compound	space group	case	functional	result
FeNiSi2	P4/mmm	-	BLYP	density of states N(E) averaged over approximately E_F ± 0.2 eV 0.518 states/eV per atom; mean magnitude of the group velocity on the Fermi surface 3.855 10⁵ m/s; spin polarisation near the Fermi level -25.05 %; max. atomic spin moment m_s 0.965 Bohr magnetons
VPt	P4/mmm	+2% uniaxial strain along [001], other dimensions held	TPSS	density of states N(E) averaged over approximately E_F ± 0.2 eV 0.703 states/eV per atom; mean magnitude of the group velocity on the Fermi surface 4.617 10⁵ m/s
Li₂NaSe₃S₆	Imm2, no. 44	-	DFT-HSE06	density of states N(E) averaged over approximately E_F ± 0.4 eV 0.135 states/eV per atom
Li2CaOS	P4/mmm	-	HSE06+BSE	index of refraction at 589 nm (excitons included) 2.236
MnP-type IrSi	-	-	LAK	density of states N(E) averaged over approximately E_F ± 0.4 eV 0.360 states/eV per atom
Hf₃SeS₄Te	P1, no. 1	-	rVV10	incompressibility 33 GPa
PtPd	P-6m2	-	SOGGA	volume per atom 14.6 Å^3/atom
PbCl4	I-42m	-	rVV10	lowest zone-centre optic mode frequency (negative when imaginary) 56.20 cm^-1